{"formula": "Mg4TeSe2S", "sg": "P-4m2", "case": "Mg vacancy, site 2g at 0 0.5 0.15", "xc": "r2SCAN+rVV10 with HSE06 band edges", "zero-phonon energy for electron capture at a centre of charge -1 [eV]": 0.76, "structural relaxation energy after a defect of charge -1 captures an electron [eV]": 0.37, "avg. phonon energy (e⁻ capture at q = -1) [meV]": 32, "lower limit of the Huang-Rhys parameter for electron capture at q = -1": 11.3, "classical electron capture barrier ΔEb (initial charge -1) [eV]": 0.10, "peak photon energy emitted if electron capture by the -1 charge state is radiative [eV]": 0.39}
{"formula": "YbCuPb(10-10) surface", "sg": "P63/mmc, No. 194", "case": "terminated by half a layer of Yb over CuPb", "xc": "r2SCAN", "direction-averaged surface stress (tensile positive) [N/m]": -0.2}
{"formula": "Mg2GeSiN4", "sg": "Pmn21", "case": "Si vacancy, in the growth that favours it most", "xc": "r2SCAN with HSE06 band edges", "remark": "further charges may be stable", "energy of formation for net charge -2 with the electron chemical potential at the VBM [eV]": 12.49, "energy of formation for net charge -3 with the electron chemical potential at the VBM [eV]": 15.40, "energy of formation for net charge -4 with the electron chemical potential at the VBM [eV]": 19.15}
{"formula": "Nb2RuPdSn2(001) surface", "sg": "I-42d, No. 122", "case": "terminated by half a layer of RuPd over Nb2Sn2", "xc": "r2SCAN", "average surface formation energy [J/m2]": 2.08, "azimuthally averaged mean surface stress (tensile > 0) [N/m]": 2.0}
{"formula": "C12H16CaK2N12O16", "sg": "C2/m, No. 12", "case": "V_O defect, site multiplicity 4, Wyckoff letter h, frac. coords 0 0.39 0.5", "xc": "r2SCAN+rVV10 with HSE06 band edges", "remark": "further charges may be stable", "number of singly occupied orbitals in the +2 charge state": 0.00, "number of singly occupied orbitals in the +1 charge state": 1, "number of singly occupied orbitals in the 0 charge state": 0.00, "number of singly occupied orbitals in the -1 charge state": 1}
{"formula": "Sr3CaHf4O12", "sg": "Pm", "case": "Fe on Hf's site, site 2c at 0.49 0.25 0.97", "xc": "r2SCAN with HSE06 band edges", "(1+/0) level relative to the valence band maximum [eV]": 1.81, "(1+/0) level's depth below the conduction band minimum [eV]": 4.10}
{"formula": "KBi2CuS4(130) surface", "sg": "Cmc21, No. 36", "case": "terminated by Cu over K, from the bulk band edges", "xc": "HSE06", "CBM depth below vacuum [eV]": 3.4}
{"formula": "HfZrO4", "sg": "Pc", "case": "La on Hf's site next to Ta on Hf's site, an ordered alloy", "xc": "HSE06", "remark": "some electrons of La_Hf–Ta_Hf(-4) may be the host's own", "net spin moment at charge -4 [μ_B]": 0}
{"formula": "Y3Au3Bi4", "sg": "I-43d, No. 220", "case": "O_Bi defect", "xc": "r2SCAN+rVV10 with HSE06 band edges", "remark": "further charges may be stable", "number of singly occupied orbitals in the +1 charge state": 0.00, "number of singly occupied orbitals in the -1 charge state": 0.00, "number of singly occupied orbitals in the -2 charge state": 1}
{"formula": "Ti2Mo2C3(001) surface", "sg": "C2/m, No. 12", "case": "terminated by Mo over C", "xc": "r2SCAN", "Δz of surface Mo (positive away from the slab center) [Å]": -0.13}
{"formula": "monoclinic praseodymium scandium borate(10-2) surface", "case": "terminated by half a layer of B4O12 over PrSc3", "xc": "r2SCAN", "remark": "4f levels left out", "energy of occupied surface states above the valence band maximum [eV]": 1.01, "energy of the lowest unoccupied surface state below the CBM [eV]": 0.15, "direction-averaged surface stress (tensile positive) [N/m]": 0.0}
{"formula": "cadmium(II) telluride", "case": "Br diffusing interstitially, q=+1", "xc": "HSE06", "E_mig for 3D diffusion [eV]": 0.54}
{"formula": "BaLa2PtO5", "sg": "P4/mbm, No. 127", "case": "H_i defect", "xc": "r2SCAN with HSE06 band edges", "E_ZPL (hole capture, initial charge -1) [eV]": 2.11, "reorganisation energy λ for hole capture by a centre of charge -1 [eV]": 0.89, "mean phonon energy ħω for hole capture at q = -1 [meV]": 75, "Huang–Rhys factor (lower bound) for hole capture in the -1 charge state": 11.9, "classical barrier for nonradiative hole capture in charge state -1 [eV]": 0.42, "PL peak position for radiative hole capture by the -1 charge state [eV]": 1.22}
{"formula": "rhombohedral bismuth iodide", "case": "H_i defect", "xc": "r2SCAN+rVV10 with HSE06 band edges", "remark": "further charges may be stable", "(1+/1−) level relative to the valence band maximum [eV]": 1.85, "(1+/1−) level's depth below the conduction band minimum [eV]": 1.23}
{"formula": "tetragonal yttrium oxide fluoride(101) surface", "case": "terminated by F over O", "xc": "r2SCAN", "energy of the lowest unoccupied surface state below the CBM [eV]": 1.86, "direction-averaged surface stress (tensile positive) [N/m]": 2.0}
{"formula": "Sc5Ge4(100) surface", "sg": "Pnma, No. 62", "case": "terminated by Ge over 2 Sc and 2 Sc", "xc": "r2SCAN", "Δz of surface Ge (positive away from the slab center) [Å]": -0.08}
{"formula": "ordered MgTe0.75S0.25", "sg": "Pmn21, No. 31", "case": "Tb_Mg defect, 4b (0.23, 0.68, 0.0)", "xc": "r2SCAN+rVV10 with HSE06 band edges", "remark": "further charges may be stable", "N_unpaired (excluding 4f, q = +1)": 0.00, "N_unpaired (excluding 4f, q = 0)": 1}
{"formula": "CaMgSe2", "sg": "R-3m, No. 166", "case": "Al_Mg defect", "xc": "r2SCAN with HSE06 band edges", "E_ZPL (hole capture, initial charge 0) [eV]": 2.53, "reorganisation energy λ for hole capture by a centre of charge 0 [eV]": 0.48, "mean phonon energy ħω for hole capture at q = 0 [meV]": 22, "Huang–Rhys factor (lower bound) for hole capture in the 0 charge state": 21.7, "classical barrier for nonradiative hole capture in charge state 0 [eV]": 2.17, "PL peak position for radiative hole capture by the 0 charge state [eV]": 2.05}
{"formula": "ordered Mg0.5Cd0.5Se", "sg": "R3m, No. 160", "case": "Mg_Cd defect, defect formation energy minimized over growth conditions", "xc": "r2SCAN+rVV10 with HSE06 band edges", "energy of formation for net charge +2 with the electron chemical potential at the VBM [eV]": 0.97, "energy of formation for net charge 0 with the electron chemical potential at the VBM [eV]": 0.01}
{"formula": "14H-carborundum(10-10) surface", "sg": "P3m1, No. 156", "case": "terminated by Si2C2 (out of Si5C5) over Si4C4 (out of Si5C5) and Si4C4, from the bulk band edges", "xc": "r2SCAN", "CBM depth below vacuum [eV]": 3.8, "experimental value": "SiC (phase not stated): electron affinity = 4 eV"}
{"formula": "Cu2InAlTe4(001) surface", "sg": "I-42m, No. 121", "case": "terminated by half a layer of Cu over 2 Te", "xc": "r2SCAN+rVV10", "surface energy γ [J/m2]": 0.4}
{"formula": "La3Ta0.5Sb0.5O7", "sg": "Cmcm, No. 63", "case": "random-alloy phase", "xc": "HSE06", "calculated band gap [eV]": 5.1}
{"formula": "InAl2P3", "sg": "Cc, No. 9", "case": "Al_i defect", "xc": "r2SCAN with HSE06 band edges", "remark": "further charges may be stable", "E_ZPL (hole capture, initial charge +2) [eV]": 1.20, "reorganisation energy λ for hole capture by a centre of charge +2 [eV]": 0.14, "PL peak position for radiative hole capture by the +2 charge state [eV]": 1.06, "emission bandwidth at 300 K for hole capture by a center of charge +2 [eV]": 0.20}
{"formula": "MgBeSn2P4", "sg": "I-4", "case": "Sb on Sn's site, site 2b at 0 0 0.5", "xc": "r2SCAN with HSE06 band edges", "number of singly occupied orbitals in the +1 charge state": 0.00, "number of singly occupied orbitals in the 0 charge state": 1}
{"formula": "Cu3Al(112) surface", "sg": "I4/mmm, No. 139", "case": "terminated by Cu3Al over Cu3Al", "xc": "r2SCAN", "E_vac − EF [eV]": 4.9}
{"formula": "cubic dimagnesium germanide", "case": "V_Ge defect, defect formation energy minimized over growth conditions", "xc": "r2SCAN with HSE06 band edges", "remark": "further charges may be stable", "formation energy for EF in the middle of the band gap [eV]": 2.01}
{"formula": "Cu2InGaSe4(101) surface", "sg": "I-4, No. 82", "case": "terminated by Cu over Se and Cu, from the bulk band edges", "xc": "r2SCAN", "E_vac − E_VBM [eV]": 5.1}
{"formula": "Zn2SiO5(110) surface", "sg": "Imm2, No. 44", "case": "terminated by half a layer of O over ZnO", "xc": "r2SCAN", "Δz of surface O (positive away from the slab center) [Å]": -0.08}
{"formula": "zinc orthosilicate-III", "case": "Zn_Si defect", "xc": "r2SCAN with HSE06 band edges", "remark": "further charges may be stable", "emission bandwidth at 300 K for electron capture by a center of charge -1 [eV]": 0.58}
{"formula": "LaTi2Al20", "sg": "Fd-3m", "case": "(100) surface, ending in La (out of LaAl4) over 4 Al", "xc": "r2SCAN", "E_vac − EF [eV]": 3.5}
{"formula": "Bi2S6O21", "sg": "P-1", "case": "N on O's site, site 2i at 0.26 0.72 0.44", "xc": "r2SCAN with HSE06 band edges", "zero-phonon energy for electron capture at a centre of charge 0 [eV]": 3.88, "structural relaxation energy after a defect of charge 0 captures an electron [eV]": 1.54, "avg. phonon energy (e⁻ capture at q = 0) [meV]": 89, "classical electron capture barrier ΔEb (initial charge 0) [eV]": 0.89, "peak photon energy emitted if electron capture by the 0 charge state is radiative [eV]": 2.34, "emission bandwidth at 300 K for electron capture by a center of charge 0 [eV]": 0.90}
{"formula": "hafnium metal", "sg": "P6/mmm, No. 191", "case": "Mn in dilute solid solution", "xc": "r2SCAN", "remark": "it replaces Hf", "solution energy relative to the elemental solute [eV]": 0.32, "misfit volume ΔV [Å³ per solute atom]": -5.2, "magnetic moment m of the solute [μ_B]": 3.9}